## gaseous W(O)Et4, name: tetraethyloxotungsten
ωB97X-D3(BJ) results
vibrational zero-point energy: 7.207 eV

## gaseous CoCp(CO)(NMe3), name: carbonyl(cyclopentadienyl)(trimethylamine)cobalt
ωB97X-D3(BJ) results
remark: a ground state's spin is unsure
vibrational zero-point energy: 5.856 eV

## gaseous Cu(acac)(PMe3)⁺, doublet, cation of: (acetylacetonato)(trimethylphosphine)copper
ωB97X-D3(BJ) results
vibrational zero-point energy: 6.255 eV

## gaseous LaH(OEt)2⁻, doublet, anion of: diethoxohydridolanthanum
ωB97X-D3(BJ) results
vibrational zero-point energy: 3.869 eV

## gaseous CoCp(CO)(NCMe)⁻, doublet, in loosely held pieces, anion of: (acetonitrile)(carbonyl)(cyclopentadienyl)cobalt
ωB97X-D3(BJ) results
vibrational zero-point energy: 3.714 eV

## gaseous TaCl3(OiPr)2⁻, doublet, anion of: trichlorodiisopropoxotantalum
ωB97X-D3(BJ) results
vibrational zero-point energy: 5.451 eV

## gaseous CoH(cod)⁺, doublet, rearranged, cation of: (1,5-cyclooctadiene)hydridocobalt
ωB97X-D3(BJ) results
remark: a ground state's spin is unsure
vibrational zero-point energy: 5.286 eV

## gaseous V(tBu)Cl3⁻, triplet, rearranged, anion of: (tert-butyl)trichlorovanadium
ωB97X-D3(BJ) results
vibrational zero-point energy: 3.374 eV